{"formula": "SnGeS2", "sg": "R-3m, #166", "xc": "PBEsol", "VRH shear modulus G [GPa]": 41.17, "Hill-averaged Young's modulus [GPa]": 102.2, "single-crystal elastic constant C11 [GPa]": 116.4, "single-crystal elastic constant C12 [GPa]": 28.43, "single-crystal elastic constant C13 [GPa]": 50.36, "single-crystal elastic constant C33 [GPa]": 103.3}
{"formula": "CsYZr2O6", "sg": "P4/mmm, #123", "xc": "PET-OMat-S (machine-learned potential)", "VRH shear modulus G [GPa]": 70.27, "Hill-averaged Young's modulus [GPa]": 182.3, "single-crystal elastic constant C11 [GPa]": 261.1, "single-crystal elastic constant C12 [GPa]": 88.63, "single-crystal elastic constant C13 [GPa]": 81.34, "single-crystal elastic constant C33 [GPa]": 326.8}